Calculated properties

IrPtSi [F-43m] by r2SCAN+SOC -> near-Fermi-level density of states (DOS, window half-width ≈ 0.4 eV) 0.328 states/eV per atom
Na3CrH6 [R-3, rhombohedral] by LDA -> max. atomic spin moment ms 2.816 Bohr magnetons
dihafnium sulfide [P-3m1, trigonal], Mo-for-Hf substitution (Mo_Hf), 1 in every 18 substituted by r2SCAN+SOC -> near-Fermi-level density of states (DOS, window half-width ≈ 0.4 eV) 0.396 states/eV per atom
FeAuSb4 [P2_1/c, monoclinic] by MS0 -> near-Fermi-level density of states (DOS, window half-width ≈ 0.4 eV) 0.516 states/eV per atom
Ga7AlP6As2 [Cmm2, orthorhombic], neutral Ga-site vacancy (V_Ga) (site 5 of 5), supercell size: 32 atoms by LDA -> computed largest spacing between adjacent energy levels near the Fermi level 1.030 eV, computed energy separation between the highest filled and lowest empty states 0.000 eV
ordered Sc0.625In0.375N [P2/m, monoclinic], neutral Sc-site vacancy (V_Sc) (site 2 of 4), 32-atom supercell, referenced to the pure elements by r2SCAN+D3(BJ)-ATM -> ΔEf 10.03 eV
MgZr2, thin (10-11)-oriented layer, thickness of about 14 Å, with substitution of the outermost Mg by In by TM -> near-Fermi-level density of states (DOS, window half-width ≈ 0.2 eV) 1.066 states/eV per atom
NbMnPt14 [P4/mmm, tetragonal], Pd-for-Pt substitution (Pd_Pt) (site 1 of 5), 1 in every 28 substituted by HSE06 -> near-Fermi-level density of states (DOS, window half-width ≈ 0.4 eV) 0.632 states/eV per atom, spin polarization around the Fermi energy -12.55 %, net spin magnetic moment per cell 15.53 Bohr magnetons, max. atomic spin moment ms 4.364 Bohr magnetons
InGa2Al5P8 [Pm, monoclinic] by HLE16 -> computed largest spacing between adjacent energy levels near the Fermi level 2.379 eV, computed energy separation between the highest filled and lowest empty states 2.379 eV
La4AsN3 [Pm-3m, cubic] by r2SCAN -> average volume per atom 21.8 Å^3/atom
MnBiO4 [Cmmm], Mg substituting for Mn, 1 in 4 by HSE06 (remark: doubtful: it includes the strain energy of another functional's geometry) -> energy of substitution -1.61 eV
aluminium [P4_132, cubic], substitutional Zn dopant (Zn_Al) (site 1 of 2), 1 in every 40 substituted by PBEsol (remark: doubtful) -> near-Fermi-level density of states (DOS, window half-width ≈ 0.4 eV) 0.393 states/eV per atom